{"formula": "monoclinic Na2 Ni1 O6 Ru1", "sg": "P21/c, No. 14", "xc": "r²SCAN+U", "calculated least direct gap [eV]": 0.38}
{"formula": "hexagonal N1 Ti2 Zn1", "sg": "P63/mmc, No. 194", "xc": "PBE", "energy of formation [eV per atom]": -1.03}